perfect crystal of bcc Mo, pulled normal to (110) at 0 K with the lateral lattice held and no shear, in its smallest cell, which allows no slip by DFT-r2SCAN → mean lateral stress (at the highest normal stress, tension positive) 24.9 GPa
β-Si$_3$N$_4$(0001) with surface group densities of 6.0 nm⁻² for NH$_2$ and 6.0 nm⁻² for NH, etch step (*N)2(*NH)Si(CH3) + HF(g) + H2O(g) → (*N)2SiF(CH3)···*NH2 + H2O(g) (HF adding across the Si-N back bond (to *NH), with H2O as the proton's relay), 1.50 nm² cell by HSE06-D3(BJ)//r²SCAN+rVV10 with a CCSD(T) cluster correction (remark: not checked against measurements; a proton is already shared or passed in the adsorbed state) → co-adsorption energy of both molecules before reaction (negative if bound) -1.11 eV